Computed values

Compound	System	Method	Remark	Lower limit of log10 of the uptake rate on TiN(100) over that on Al2O3 (400 °C)	Lower limit of log10 of the uptake rate on TiN(100) over that on Al2O3 (550 °C)	Upper limit of log10 of the uptake rate on TiN(100) over that on Al2O3 (400 °C)	Upper limit of log10 of the uptake rate on TiN(100) over that on Al2O3 (550 °C)
bare TiN(100) vs. amorphous Al2O3 (7.2 OH nm⁻²)	initial uptake of MoOCl4 after the inhibitor butanal (100 Pa; a layer with a one-molecule gap in each cell wherever it stays), at 10 Pa precursor	transition-state theory on rev-vdW-DF2//r2SCAN+rVV10 (no better than guessing on published processes)	this method missed its lab check on sticking probabilities; first steps on ideal surfaces, not a film's selectivity; one patch of a glass that a learned potential made; the limits are for a further step that takes 1 s or no time; the slab has a lower form; this approach missed its lab check on selectivity; uptake on Al2O3 is rough; uptake on TiN(100) is rough	-1.4	-4.4	0.0	0.0